Simulation summary

* carbon [Fd3̄m], substitutional bromine, charge state +1, free-carrier scattering neglected, defect concentration 1 × 10²⁰ cm⁻³: PBEsol (partly with r2SCAN force constants) + T-matrix and Boltzmann transport (remark: the same calculation in r2SCAN missed its lab check on dopants that give free carriers; from a small supercell, whose images affect the defect strongly; the force constants are rough) phonon thermal conductivity at 300 K with the defect's mass mismatch but unchanged force constants 589 W/m·K, lattice thermal conductivity κL at 300 K including only the force-constant perturbation of the defect 576 W/m·K
* zinc-blende boron phosphide [F4̄3m], molybdenum on the boron site, charge state -1, free-carrier scattering neglected, defect concentration 1 × 10²⁰ cm⁻³: PBEsol (partly with r2SCAN force constants) + T-matrix and Boltzmann transport (remark: the same calculation in r2SCAN missed its lab check on dopants that give free carriers; from a small supercell, whose images affect the defect strongly) phonon thermal conductivity at 300 K with the defect's mass mismatch but unchanged force constants 151 W/m·K, lattice thermal conductivity κL at 300 K including only the force-constant perturbation of the defect 218 W/m·K
* 3C-silicon carbide, bromine on the carbon site, charge state +3, free-carrier scattering neglected, defect concentration 1 × 10²⁰ cm⁻³: HSE06 (partly with r2SCAN force constants) + T-matrix and Boltzmann transport (remark: the same calculation in r2SCAN missed its lab check on dopants that give free carriers; may not be converged in the phonon mesh; from a small supercell, whose images affect the defect strongly) phonon thermal conductivity at 300 K with the defect's mass mismatch but unchanged force constants 235 W/m·K
* diamond cubic silicon, substitutional selenium, +1 charge state with 1 unpaired e⁻, excluding scattering by free carriers: PBEsol (partly with r2SCAN force constants) + T-matrix and Boltzmann transport (remark: the same calculation in r2SCAN missed its lab check on dopants that give free carriers; leaves out scattering by the defect's spin or reorientation; from a small supercell, whose images affect the defect strongly) lattice thermal conductivity κL (300 K, 1e17 defects/cm³) 131 W/m·K, lattice thermal conductivity at 300 K for a defect concentration of 1 × 10¹⁸ cm⁻³ 128 W/m·K, κL at 300 K with 1 × 10¹⁹ defects/cm³ 110 W/m·K, κL at 300 K with 1 × 10²⁰ defects/cm³ 65.6 W/m·K
* bixbyite In2O3 [Ia-3], Hf on In's site, C2-symmetric In site, charge +1, no free-carrier scattering, 1e20 defects/cm³: r2SCAN + T-matrix and Boltzmann transport (remark: this method missed its lab check on dopants that give free carriers) phonon thermal conductivity at 300 K with the defect's mass mismatch but unchanged force constants 12.9 W/m·K
* cubic boron arsenide [F4̄3m], sodium interstitial, charge state +1, free-carrier scattering neglected, defect concentration 1 × 10²⁰ cm⁻³: PBEsol (partly with r2SCAN force constants) + T-matrix and Boltzmann transport (remark: the same calculation in r2SCAN missed its lab check on dopants that give free carriers) lattice thermal conductivity κL at 300 K for a boundary mean free path of 20 nm 17.2 W/m·K, lattice thermal conductivity κL at 300 K for a boundary mean free path of 100 nm 44.0 W/m·K, lattice thermal conductivity κL at 300 K for a boundary mean free path of 1000 nm 94.3 W/m·K
* indium gallium zinc oxide [R3m], phosphorus on the gallium site, orientationally averaged, ordered configuration, 1×10²⁰ cm⁻³ defects in the +2 charge state, without scattering by free carriers: r2SCAN + T-matrix and Boltzmann transport (remark: this method missed its lab check on dopants that give free carriers; the real, disordered material conducts heat much less well) phonon thermal conductivity at 300 K with the defect's mass mismatch but unchanged force constants 24.3 W/m·K
* corundum-type gallium(III) oxide, zinc on the gallium site, charge state -1, free-carrier scattering neglected, defect concentration 1 × 10²⁰ cm⁻³: PBEsol (partly with r2SCAN force constants) + T-matrix and Boltzmann transport (remark: the same calculation in r2SCAN missed its lab check on dopants that give free carriers; the defect's scattering is probably a little low) κL (⊥ c, 300 K) 14.7 W/m·K, lattice thermal conductivity along the c axis at 300 K 15.2 W/m·K
* wurtzite aluminum nitride [P6₃mc], manganese on the aluminum site, q = +2, S = 2/2, n_def = 1×10²⁰ cm⁻³, without phonon–carrier scattering, orientational average: HSE06 (partly with r2SCAN force constants) + T-matrix and Boltzmann transport (remark: the same calculation in r2SCAN missed its lab check on dopants that give free carriers; the defect's scattering is probably a little low; leaves out scattering by the defect's spin or reorientation) lattice thermal conductivity κL at 300 K for a boundary mean free path of 20 nm 28.4 W/m·K, lattice thermal conductivity κL at 300 K for a boundary mean free path of 100 nm 60.5 W/m·K, lattice thermal conductivity κL at 300 K for a boundary mean free path of 1000 nm 114 W/m·K
* alpha-aluminum oxide, cobalt on the aluminum site, isotropic average, with 1e20 neutral defects per cm³: r2SCAN + T-matrix and Boltzmann transport (remark: this method missed its lab check) lattice thermal conductivity κL at 300 K for a boundary mean free path of 20 nm 12.6 W/m·K, lattice thermal conductivity κL at 300 K for a boundary mean free path of 100 nm 21.0 W/m·K, lattice thermal conductivity κL at 300 K for a boundary mean free path of 1000 nm 31.0 W/m·K
* wurtzite gallium(III) nitride, lanthanum on the gallium site, isotropic average, with 1e20 neutral defects per cm³: PBEsol (partly with r2SCAN force constants) + T-matrix and Boltzmann transport (remark: the same calculation in r2SCAN missed its lab check; from a small supercell, whose images affect the defect strongly) lattice thermal conductivity κL at 300 K for a boundary mean free path of 20 nm 15.9 W/m·K, lattice thermal conductivity κL at 300 K for a boundary mean free path of 100 nm 33.6 W/m·K, lattice thermal conductivity κL at 300 K for a boundary mean free path of 1000 nm 55.0 W/m·K
* aluminum antimonide [F4̄3m], copper on the aluminum site, charge state -2, free-carrier scattering neglected, defect concentration 1 × 10²⁰ cm⁻³: HSE06 (partly with r2SCAN force constants) + T-matrix and Boltzmann transport (remark: the same calculation in r2SCAN missed its lab check on dopants that give free carriers; the defect's scattering is probably a little low) lattice thermal conductivity κL at 300 K for a boundary mean free path of 20 nm 4.83 W/m·K, lattice thermal conductivity κL at 300 K for a boundary mean free path of 100 nm 11.1 W/m·K, lattice thermal conductivity κL at 300 K for a boundary mean free path of 1000 nm 22.8 W/m·K